Simulation summary

DFT-r2SCAN gives Sc3MgN (Pm-3m) a C_abs/V of a small sphere in water (400–700 nm) of 16 μm²/μm³ and a C_abs/V of a small sphere in water (700–1350 nm) of 5.7 μm²/μm³.
DFT-r2SCAN gives TbAs (Fm-3m) a C_abs/V of a small sphere in water (400–700 nm) of 12 μm²/μm³ and a C_abs/V of a small sphere in water (700–1350 nm) of 4.7 μm²/μm³.
DFT-r2SCAN gives SrAg2BS4 (I-42m) a C_abs/V of a small sphere in water (400–700 nm) of 4.3 μm²/μm³ and a C_abs/V of a small sphere in water (700–1350 nm) of 16 μm²/μm³.
DFT-r2SCAN gives ε-diytterbium trisulfide a C_abs/V of a small sphere in water (400–700 nm) of 4.3 μm²/μm³ and a C_abs/V of a small sphere in water (700–1350 nm) of 12 μm²/μm³.
DFT-r2SCAN gives MgNbRuRh (F-43m) a C_abs/V of a small sphere in water (400–700 nm) of 8.0 μm²/μm³ and a C_abs/V of a small sphere in water (700–1350 nm) of 3.6 μm²/μm³.
DFT-r2SCAN predicts that PdAs3 (Im-3) has a C_abs/V of a small sphere in water (400–700 nm) of 14 μm²/μm³ and a C_abs/V of a small sphere in water (700–1350 nm) of 5.1 μm²/μm³.
DFT-r2SCAN gives Zr10Ga6C (P-31m) a C_abs/V of a small sphere in water (400–700 nm) of 16 μm²/μm³ and a C_abs/V of a small sphere in water (700–1350 nm) of 5.8 μm²/μm³.
DFT-r2SCAN predicts that Nd2Ni5B4 (C2/m) has a C_abs/V of a small sphere in water (400–700 nm) of 17 μm²/μm³ and a C_abs/V of a small sphere in water (700–1350 nm) of 5.2 μm²/μm³.
DFT-r2SCAN gives CaAg2Ge (Cm) a C_abs/V of a small sphere in water (400–700 nm) of 17 μm²/μm³ and a C_abs/V of a small sphere in water (700–1350 nm) of 5.9 μm²/μm³.
DFT-r2SCAN predicts that Ba3Zn2Ga2 (C2/m) has a C_abs/V of a small sphere in water (400–700 nm) of 26 μm²/μm³ and a C_abs/V of a small sphere in water (700–1350 nm) of 6.1 μm²/μm³.
DFT-r2SCAN predicts that Ag6Zn (R-3m) has a C_abs/V of a small sphere in water (400–700 nm) of 52 μm²/μm³ and a C_abs/V of a small sphere in water (700–1350 nm) of 0.47 μm²/μm³.
DFT-r2SCAN predicts that CoRu4Ir4 (I4/mmm) has a C_abs/V of a small sphere in water (400–700 nm) of 6.5 μm²/μm³ and a C_abs/V of a small sphere in water (700–1350 nm) of 1.8 μm²/μm³.
DFT-r2SCAN predicts that TiRhPdGe (I-4m2) has a C_abs/V of a small sphere in water (400–700 nm) of 9.9 μm²/μm³ and a C_abs/V of a small sphere in water (700–1350 nm) of 4.6 μm²/μm³.
DFT-r2SCAN gives SrPd2GaGe (P4/nmm) a C_abs/V of a small sphere in water (400–700 nm) of 38 μm²/μm³ and a C_abs/V of a small sphere in water (700–1350 nm) of 4.4 μm²/μm³.
DFT-r2SCAN predicts that Ca3Al5 (Cmcm) has a C_abs/V of a small sphere in water (400–700 nm) of 13 μm²/μm³ and a C_abs/V of a small sphere in water (700–1350 nm) of 4.5 μm²/μm³.
DFT-r2SCAN predicts that HfOs (Pm-3m) has a C_abs/V of a small sphere in water (400–700 nm) of 6.3 μm²/μm³ and a C_abs/V of a small sphere in water (700–1350 nm) of 3.1 μm²/μm³.